First-principles data

We ran optB88-vdW on rev-vdW-DF2 geometries on an ordered monolayer of the carboxylic acid C11H5F17O2 (R-COOH → RCOO* + ½ H2, R = 1H,1H,2H,2H-perfluorodecyl) on clean Nb(110) single-crystal surface (Γ = 2.61 molecules nm⁻², 1/cell) (remark: not checked against measurements; a carboxylate has bent over, and binds through its carbon too) and found that its reaction energy per molecule (from the uncoated surface and the gas, negative if favourable) is -4.27 eV.
We ran r2SCAN molecular dynamics on one impact of a neutral 15 eV Ar atom on Cl-terminated Si0.5Ge0.5(100)-(2×1) (one Cl per dimer atom) (θ_in = 0°, aimed 0.1 Å from the topmost atom, here Cl, along a line 0.10 Å from Cl 2.0 Å above the top and 0.75 Å from Ge in the top level, surface at 0 K) (remark: one trajectory, not a mean) and found that its kinetic energy of the atoms that stay (at the run's end, after 540 fs) is 4.27 eV, its gain in potential energy (at the run's end, after 540 fs) is 6.44 eV and its energy carried off by the damping that stands for the surrounding solid (at the run's end, after 540 fs) is 3.21 eV.
When a C atom (bonded to 2 O and C) of intact adsorbed EtCOOH on bare TiO2 anatase (101) surface (coverage = 0.86/nm2) is calculated with r2SCAN ΔSCF on r2SCAN+rVV10 geometries (remark: less sure, as electrons probably drifted into a level that the hole pulls down), the core-level C 1s binding energy (from the vacuum level of the adsorbate-free surface, calibrated to one measured line) is 294.74 eV.
We ran harmonic transition-state theory on optB88-vdW//rev-vdW-DF2 on the reaction Ni(CH2CHCH2)(Cp)* → Ni(CH2CHCH2)* + (Cp)* on Al/Ni-terminated NiAl(110) precovered with 2.1 CH3CH(CH2)CH3 per nm² (slab area 0.94 × 10⁻¹⁴ cm² per cell) (remark: the same calculation in rev-vdW-DF2 missed its lab check on clean surfaces' barriers; DFT didn't follow the whole path; may be too fast, as any rise to the separated fragments isn't counted) and found that its log10 of the forward rate constant in s⁻¹ (200 °C) is 4.1, its log10 of the forward rate constant in s⁻¹ (300 °C) is 5.6, its log10 of the forward rate constant in s⁻¹ (400 °C) is 6.7 and its log10 of the reaction probability per collision from the gas (300 °C, if the layer doesn't block it) is -4.1.
We ran DFT (r2SCAN) on an O atom (bonded to 1 Ga and 2 Zn; 2.79 Å from the defect) at an O vacancy with two H 3.6 and 3.9 Å away (charge +2; as one H on metal and a hydroxyl; the missing O was bonded to 1 In and 3 Zn; the metals nearest to the vacant site are Zn at 1.7 Å, Zn at 2.2 Å, Zn at 2.2 Å, In at 2.5 Å and Zn at 3.0 Å) in amorphous In-Ga-Zn oxide (In:Ga:Zn = 2:1:3) (remark: such values missed their lab check; a learned potential made the glass) and found that its quadrupole coupling C_Q of ¹⁷O is -3.70 MHz and its field-gradient asymmetry η is 0.89.
When Mg on Al's site next to interstitial H in rhombohedral LaAlO3 (R-3c) (in its lowest form at each charge) is calculated with hybrid DFT (HSE06) (remark: rough, as the host's stress is far from linear; not checked against measurements), the pressure coefficient of the transition level's height above the valence band (+1/0) is -7 meV/GPa and the pressure coefficient of the transition level's depth below the conduction band (+1/0) is -2 meV/GPa.
We ran DFT (PBEsol) on the band of the antisymmetric Si-O stretch of OH bonded to Si (mixed with the bend of OH bonded to Si; one mode per cell) at the reacting site before the step O-H* + (O)2Hf(C5H5)(NMe2)* → (O)3Hf(C5H5)* + HNMe2 (earlier: HfCp(NMe2)3 binds at O-H and loses NMe2 as HNMe2, then the grafted group loses NMe2 as HNMe2 to another O-H) on amorphous SiO2 with 4.1 OH per nm² (1.5 nm² cell) (remark: one small patch, and a learned potential made the glass) and found that its mean length of the stretching bonds is 1.614 Å.
When the wet-etch step in which aqueous HF2⁻ breaks the In-N bond of the InN cluster model InF2(H2O)-NHIn(OH)2(H2O) (3 additional explicit H₂O, etchant at 1 mol L⁻¹, path starting with binding of the new group at the metal center) is calculated with ωB97M-V/SMD//B3LYP-D4 (remark: this method missed its lab check; includes the metal's uptake of water; the metal may hold too few waters; forms with a further bridge, which can be much lower, were left out), the Gibbs energy of the reactant complex relative to the separated reactants (25 °C) is -63.7 kJ/mol, the Gibbs energy of the first transition state relative to the separated reactants (In-F forms and In-O breaks, 25 °C) is -39.7 kJ/mol, the Gibbs energy of the intermediate relative to the separated reactants (with the bond whole and a new group other than water on the metal, 25 °C) is -80.7 kJ/mol, the Gibbs energy of the second transition state relative to the separated reactants (In-N breaks and H transfer, 25 °C) is -8.3 kJ/mol and the Gibbs energy of the product complex relative to the separated reactants (25 °C) is -94.4 kJ/mol.
We ran r2SCAN ΔSCF on Zr_{In}-Al_{In} in bixbyite In2O3 (No. 206) (charge +1, on the In site with 6 O at 2.18 Å and the In site with 6 O at 2.13 to 2.23 Å, atom: Zr with 6 O at 2.07 to 2.21 Å, part of the defect) (remark: such values missed their lab check, which had only other elements) and found that its core-level Zr 3d binding-energy shift (relative to Zr on In's site at charge +1) is -0.02 eV, its initial-state part of the Zr 3d shift (relative to Zr on In's site at charge +1) is 0.00 eV and its final-state (screening) part of the Zr 3d shift (relative to Zr on In's site at charge +1) is -0.02 eV.
When the recoil ejection of SiBr from the surface of initially bare Si(100), with buckled dimers (p(2×2)), then modified (added Br: 1.7 per nm²) (kick along the outward normal to the group SiBr as a whole, which has 3 Si-Si bonds to the surface and whose Si lies 2.08 Å below the highest atom, 1.18 nm² cell at 0 K, one trajectory after a recoil of 16.93 eV) is calculated with r2SCAN molecular dynamics, the rise of the SiBr (at 9.5 fs) is 0.52 Å, the rise of the SiBr (at 19.47 fs) is 1.03 Å, the rise of the SiBr (at 29.74 fs) is 1.53 Å, the rise of the SiBr (at 40.39 fs) is 2.00 Å, the rise of the SiBr (at 53.41 fs) is 2.56 Å and the rise of the SiBr (at 65.24 fs) is 3.04 Å.
We ran r2SCAN on HSE06 geometries on In_{Ga}-Fe_{Ga} in beta-Ga2O3 (charge +1, spin 2, on the Ga site with 6 O at a mean 2.00 Å and the Ga site with 6 O at a mean 2.00 Å, about C1 symmetry, nucleus: In with 6 O at 2.06 to 2.21 Å, part of the defect, 3.12 Å from the atom with the most spin) (remark: the ground state is unsure) and found that its quadrupole coupling eQVzz/h of ¹¹⁵In is 158 MHz and its net spin on the atom (in its Voronoi cell) is 0.005 electrons.
When a Zn atom (neighbours O at 1.88, 1.97, 1.98 and 1.99 Å; nearest metal Zn at 3.03 Å) in amorphous In-Ga-Zn oxide (In:Ga:Zn = 5:1:3) (defect-free, quenched sample 5) is calculated with DFT (r2SCAN) (remark: not checked against measurements; a learned potential made the glass), the initial-state Zn 1s binding-energy shift (relative to its element's mean in the defect-free film) is -0.07 eV.